Calculated properties

Within r2SCAN, Ta₃CaSr₄O₁₂ in Im3̄m is found to have a principal component of the electric field gradient at the strontium site of -0.48 ×10²¹ V/m², an asymmetry parameter of the electric field gradient at Sr of 0.00, a magnitude of e²qQ/h at the Sr site of 3.52 MHz, a frequency of the uppermost Sr NQR line of 0.587 MHz, a principal component of the electric field gradient at the calcium site of 0.00 ×10²¹ V/m² and a principal component of the electric field gradient at the tantalum site of -54.2 ×10²¹ V/m².
Within r2SCAN+rVV10, C₁₄H₁₃CoNO₇ in P1̄ is found to have a principal component of the electric field gradient at the nitrogen site of -4.96 ×10²¹ V/m², an asymmetry parameter of the electric field gradient at N of 0.16, a magnitude of e²qQ/h at the N site of 2.45 MHz, a frequency of the uppermost N NQR line of 1.94 MHz, a principal component of the electric field gradient at the cobalt site of -10.8 ×10²¹ V/m² and an asymmetry parameter of the electric field gradient at Co of 0.76.
Ca2Ni3PdSb4 in P-4m2 was studied in r2SCAN, where its principal component of the electric field gradient at the calcium site equals 0.47 ×10²¹ V/m², its asymmetry parameter of the electric field gradient at Ca equals 0.11, its magnitude of e²qQ/h at the Ca site equals 0.462 MHz, its frequency of the uppermost Ca NQR line equals 0.099 MHz, its principal component of the electric field gradient at the palladium site equals 0.57 ×10²¹ V/m² and its asymmetry parameter of the electric field gradient at Pd equals 0.00.
Ni2CrSnO6 in R3 was studied in r2SCAN+U, where its principal component of the electric field gradient at the chromium site equals 0.34 ×10²¹ V/m², its asymmetry parameter of the electric field gradient at Cr equals 0.00, its magnitude of e²qQ/h at the Cr site equals 1.25 MHz, its frequency of the uppermost Cr NQR line equals 0.625 MHz, its principal component of the electric field gradient at the tin site equals 3.06 ×10²¹ V/m² and its asymmetry parameter of the electric field gradient at Sn equals 0.00.
SrLa2Se3 in P-3m1 was studied in r2SCAN+rVV10, where its principal component of the electric field gradient at the strontium site equals -0.39 ×10²¹ V/m², its asymmetry parameter of the electric field gradient at Sr equals 0.00, its magnitude of e²qQ/h at the Sr site equals 2.89 MHz, its frequency of the uppermost Sr NQR line equals 0.482 MHz, its principal component of the electric field gradient at the lanthanum site equals 0.22 ×10²¹ V/m² and its asymmetry parameter of the electric field gradient at La equals 0.00.
Within r2SCAN, InPtIrZr in I4̄m2 is found to have a principal component of the electric field gradient at the zirconium site of -2.37 ×10²¹ V/m², an asymmetry parameter of the electric field gradient at Zr of 0.00, a magnitude of e²qQ/h at the Zr site of 10.1 MHz, a frequency of the uppermost Zr NQR line of 3.03 MHz, a principal component of the electric field gradient at the indium site of 4.32 ×10²¹ V/m² and an asymmetry parameter of the electric field gradient at In of 0.00.
Within r2SCAN, Al₇MgLa₈O₂₄ in Pm3̄m is found to have a principal component of the electric field gradient at the lanthanum site of -0.01 ×10²¹ V/m² and a principal component of the electric field gradient at the magnesium site of 0.00 ×10²¹ V/m².
Within r2SCAN, ordered HfTa₀.₅Nb₀.₅Ge in Immm is found to have a principal component of the electric field gradient at the germanium site of -1.62 ×10²¹ V/m², an asymmetry parameter of the electric field gradient at Ge of 0.46, a magnitude of e²qQ/h at the Ge site of 7.69 MHz and a frequency of the uppermost Ge NQR line of 1.26 MHz.
Within r2SCAN, Ca₆SrBa₁₂ in R3̄ is found to have a principal component of the electric field gradient at the strontium site of -1.25 ×10²¹ V/m², an asymmetry parameter of the electric field gradient at Sr of 0.00, a magnitude of e²qQ/h at the Sr site of 9.21 MHz, a frequency of the uppermost Sr NQR line of 1.54 MHz, a principal component of the electric field gradient at the calcium site of 0.63 ×10²¹ V/m² and an asymmetry parameter of the electric field gradient at Ca of 0.25.
tungsten bronze Ta₅LaK₂O₁₅ was studied in r2SCAN, where its principal component of the electric field gradient at the potassium site equals 1.64 ×10²¹ V/m², its asymmetry parameter of the electric field gradient at K equals 0.44, its magnitude of e²qQ/h at the K site equals 2.40 MHz, its frequency of the uppermost K NQR line equals 1.24 MHz, its principal component of the electric field gradient at the lanthanum site equals 1.00 ×10²¹ V/m² and its asymmetry parameter of the electric field gradient at La equals 0.00.
BaHgMnCl4 in P21/m was studied in r2SCAN+U+rVV10, where its principal component of the electric field gradient at the barium site equals -6.39 ×10²¹ V/m², its asymmetry parameter of the electric field gradient at Ba equals 0.94, its magnitude of e²qQ/h at the Ba site equals 36.4 MHz, its frequency of the uppermost Ba NQR line equals 20.7 MHz, its principal component of the electric field gradient at the manganese site equals -5.51 ×10²¹ V/m² and its asymmetry parameter of the electric field gradient at Mn equals 0.41.
Within r2SCAN, RhZr₂ in I4/mmm is found to have a principal component of the electric field gradient at the zirconium site of 3.04 ×10²¹ V/m², an asymmetry parameter of the electric field gradient at Zr of 0.00, a magnitude of e²qQ/h at the Zr site of 12.9 MHz, a frequency of the uppermost Zr NQR line of 3.88 MHz, a principal component of the electric field gradient at the rhodium site of -2.47 ×10²¹ V/m² and an asymmetry parameter of the electric field gradient at Rh of 0.00.
VCu₂Br₆ in C2/c was studied in r2SCAN+U+rVV10, where its principal component of the electric field gradient at the copper site equals -4.03 ×10²¹ V/m², its asymmetry parameter of the electric field gradient at Cu equals 0.66, its magnitude of e²qQ/h at the Cu site equals 21.5 MHz, its frequency of the uppermost Cu NQR line equals 11.5 MHz, its principal component of the electric field gradient at the vanadium site equals -6.70 ×10²¹ V/m² and its asymmetry parameter of the electric field gradient at V equals 0.22.
TaTlBr₆ in C2/c was studied in r2SCAN+rVV10, where its principal component of the electric field gradient at the thallium site equals 4.71 ×10²¹ V/m², its asymmetry parameter of the electric field gradient at Tl equals 0.21, its principal component of the electric field gradient at the tantalum site equals -4.78 ×10²¹ V/m², its asymmetry parameter of the electric field gradient at Ta equals 0.60, its magnitude of e²qQ/h at the Ta site equals 366 MHz and its frequency of the uppermost Ta NQR line equals 75.6 MHz.
Within r2SCAN, ZnB2O4 in C2/c is found to have a principal component of the electric field gradient at the zinc site of -6.78 ×10²¹ V/m², an asymmetry parameter of the electric field gradient at Zn of 0.27, a magnitude of e²qQ/h at the Zn site of 20.0 MHz, a frequency of the uppermost Zn NQR line of 5.92 MHz, a principal component of the electric field gradient at the boron site of -0.52 ×10²¹ V/m² and an asymmetry parameter of the electric field gradient at B of 0.75.
ScY₂Na₃S₆ in C2/m was studied in r2SCAN, where its principal component of the electric field gradient at the yttrium site equals 1.79 ×10²¹ V/m², its asymmetry parameter of the electric field gradient at Y equals 0.08, its principal component of the electric field gradient at the scandium site equals -0.184 ×10²¹ V/m², its asymmetry parameter of the electric field gradient at Sc equals 0.66, its magnitude of e²qQ/h at the Sc site equals 0.977 MHz and its frequency of the uppermost Sc NQR line equals 0.200 MHz.
Within r2SCAN+U, Ba4MnRuO8 in Cmmm is found to have a principal component of the electric field gradient at the manganese site of 0.81 ×10²¹ V/m², an asymmetry parameter of the electric field gradient at Mn of 0.01, a magnitude of e²qQ/h at the Mn site of 6.46 MHz, a frequency of the uppermost Mn NQR line of 1.94 MHz, a principal component of the electric field gradient at the ruthenium site of -1.11 ×10²¹ V/m² and an asymmetry parameter of the electric field gradient at Ru of 0.08.
Zn₁₂Ca in I4/mmm was studied in r2SCAN, where its principal component of the electric field gradient at the calcium site equals 0.33 ×10²¹ V/m², its asymmetry parameter of the electric field gradient at Ca equals 0.00, its magnitude of e²qQ/h at the Ca site equals 0.328 MHz and its frequency of the uppermost Ca NQR line equals 0.070 MHz.
Within r2SCAN, WFe2 in P63/mmc is found to have a principal component of the electric field gradient at the tungsten site of -1.48 ×10²¹ V/m² and an asymmetry parameter of the electric field gradient at W of 0.00.
PdSr₃Ba in Cmc2₁ was studied in r2SCAN+rVV10, where its principal component of the electric field gradient at the barium site equals -2.47 ×10²¹ V/m², its asymmetry parameter of the electric field gradient at Ba equals 0.69, its magnitude of e²qQ/h at the Ba site equals 14.1 MHz, its frequency of the uppermost Ba NQR line equals 7.60 MHz, its principal component of the electric field gradient at the palladium site equals 3.64 ×10²¹ V/m² and its asymmetry parameter of the electric field gradient at Pd equals 0.38.
YAgRbCl₅ in C2/c was studied in r2SCAN+rVV10, where its principal component of the electric field gradient at the rubidium site equals -3.65 ×10²¹ V/m², its asymmetry parameter of the electric field gradient at Rb equals 0.76, its magnitude of e²qQ/h at the Rb site equals 11.8 MHz, its frequency of the uppermost Rb NQR line equals 6.44 MHz, its principal component of the electric field gradient at the silver site equals 4.74 ×10²¹ V/m² and its asymmetry parameter of the electric field gradient at Ag equals 0.76.
Within r2SCAN, AuYOTe in P4/nmm is found to have a principal component of the electric field gradient at the tellurium site of 42.9 ×10²¹ V/m² and an asymmetry parameter of the electric field gradient at Te of 0.00.
Within r2SCAN, SnMgSr₂S₅ in Cmc2₁ is found to have a principal component of the electric field gradient at the magnesium site of 1.12 ×10²¹ V/m², an asymmetry parameter of the electric field gradient at Mg of 0.19, a magnitude of e²qQ/h at the Mg site of 5.39 MHz, a frequency of the uppermost Mg NQR line of 1.61 MHz, a principal component of the electric field gradient at the tin site of -5.99 ×10²¹ V/m² and an asymmetry parameter of the electric field gradient at Sn of 0.80.
Within r2SCAN, Ca2Zn2Sn3 in Cmcm is found to have a principal component of the electric field gradient at the zinc site of -2.61 ×10²¹ V/m², an asymmetry parameter of the electric field gradient at Zn of 0.35, a magnitude of e²qQ/h at the Zn site of 7.70 MHz and a frequency of the uppermost Zn NQR line of 2.26 MHz.
Within r2SCAN, V₅TiC₆ in C2/m is found to have a principal component of the electric field gradient at the titanium site of -0.29 ×10²¹ V/m², an asymmetry parameter of the electric field gradient at Ti of 0.08, a magnitude of e²qQ/h at the Ti site of 1.72 MHz and a frequency of the uppermost Ti NQR line of 0.368 MHz.
Cu₂ZrLa in P4/mmm was studied in r2SCAN, where its principal component of the electric field gradient at the lanthanum site equals -19.8 ×10²¹ V/m², its asymmetry parameter of the electric field gradient at La equals 0.00, its magnitude of e²qQ/h at the La site equals 98.7 MHz, its frequency of the uppermost La NQR line equals 21.2 MHz, its principal component of the electric field gradient at the zirconium site equals 7.65 ×10²¹ V/m² and its asymmetry parameter of the electric field gradient at Zr equals 0.00.
Within r2SCAN, ordered FeSb₁.₅As₀.₅ in Pm is found to have a principal component of the electric field gradient at the arsenic site of -13.7 ×10²¹ V/m², an asymmetry parameter of the electric field gradient at As of 0.29, a magnitude of e²qQ/h at the As site of 103 MHz and a frequency of the uppermost As NQR line of 52.4 MHz.
NbI₄ in Cmc2₁ was studied in r2SCAN+rVV10, where its principal component of the electric field gradient at the niobium site equals 2.08 ×10²¹ V/m², its asymmetry parameter of the electric field gradient at Nb equals 0.53, its magnitude of e²qQ/h at the Nb site equals 16.1 MHz and its frequency of the uppermost Nb NQR line equals 2.62 MHz.
ZnBe₂Zr₂ in Cmmm was studied in r2SCAN, where its principal component of the electric field gradient at the zirconium site equals -6.62 ×10²¹ V/m², its asymmetry parameter of the electric field gradient at Zr equals 0.15, its magnitude of e²qQ/h at the Zr site equals 28.2 MHz, its frequency of the uppermost Zr NQR line equals 8.42 MHz, its principal component of the electric field gradient at the beryllium site equals 0.32 ×10²¹ V/m² and its asymmetry parameter of the electric field gradient at Be equals 0.77.
Zn₂RhSr in Cmcm was studied in r2SCAN, where its principal component of the electric field gradient at the strontium site equals 7.21 ×10²¹ V/m², its asymmetry parameter of the electric field gradient at Sr equals 0.90, its magnitude of e²qQ/h at the Sr site equals 53.2 MHz, its frequency of the uppermost Sr NQR line equals 8.26 MHz, its principal component of the electric field gradient at the rhodium site equals 2.58 ×10²¹ V/m² and its asymmetry parameter of the electric field gradient at Rh equals 0.36.
Within r2SCAN, Ta6Ru5Pd in Immm is found to have a principal component of the electric field gradient at the palladium site of 4.87 ×10²¹ V/m², an asymmetry parameter of the electric field gradient at Pd of 0.02, a magnitude of e²qQ/h at the Pd site of 77.7 MHz and a frequency of the uppermost Pd NQR line of 23.3 MHz.
NiFe₂ in Cmcm was studied in r2SCAN, where its principal component of the electric field gradient at the nickel site equals 5.36 ×10²¹ V/m², its asymmetry parameter of the electric field gradient at Ni equals 0.03, its magnitude of e²qQ/h at the Ni site equals 21.0 MHz and its frequency of the uppermost Ni NQR line equals 10.5 MHz.